DFT results

Within optB88-vdW//rev-vdW-DF2, HCOOH* → HCOO* + H* on Mo(110) precovered with 2.7 CH2CHCH2/nm² (1.12 nm² cell) (remark: the same calculation in rev-vdW-DF2 missed its lab check on clean surfaces' barriers; any barrier to entering the layer is left out; further bonds break past the saddle) is found to have a transition-state energy referenced to the vapor-phase reactant of -1.13 eV.
the reaction Ru(chd)(CO)3* → Ru(chd)(CO)2* + CO* on Ru(10-15) precovered with 1.2 chd per nm² (1.69 nm² cell, chd: 1,3-cyclohexadiene) was studied in rev-vdW-DF2 (remark: this method missed its lab check on clean surfaces' barriers), where its transition-state energy referenced to the vapor-phase reactant equals -3.77 eV and its change in transition-state energy from the clean surface, with both energies relative to the gas equals 0.24 eV.
the reaction Rh(C2H4)2(Cp)* → Rh(C2H4)2* + (Cp)* on Rh(211) precovered with 7.3 CO per nm² (1.78 nm² cell) was studied in r2SCAN+rVV10//rev-vdW-DF2 (remark: the same calculation in rev-vdW-DF2 missed its lab check on clean surfaces' barriers; only an estimate, as no saddle converged; the slab's lower magnetic state isn't used; the top lies below the separated reactants or products), where its transition-state energy referenced to the vapor-phase reactant equals -2.28 eV.
the reaction Ir(CH2CHCHCH2)(Cp)* → Ir(Cp)* + CH2CHCHCH2* on Ir(211) precovered with 7.7 NH per nm² (1.82 nm² cell) was studied in r2SCAN+rVV10//rev-vdW-DF2 (remark: the same calculation in rev-vdW-DF2 missed its lab check on clean surfaces' barriers; the barrier may be too high, as the path starts above the reactants' lowest state; any barrier to entering the layer is left out), where its transition-state energy referenced to the vapor-phase reactant equals -2.22 eV.
H abstraction from adsorbed Cu(acac)2, giving Cu(CH3C(O)CHC(CH2)O)(acac)* and H*, on θ-CuAl2(001) (Al termination) bearing a CH3 precoverage of 5.5 nm⁻² (1.83 nm² cell, acac: acetylacetonate) was studied in optB88-vdW//rev-vdW-DF2 (remark: the same calculation in rev-vdW-DF2 missed its lab check on clean surfaces' barriers; the surface itself rearranges; the layer rearranges into a higher form than its reference, and a lower one may exist; any barrier to entering the layer is left out), where its transition-state energy referenced to the vapor-phase reactant equals -2.70 eV.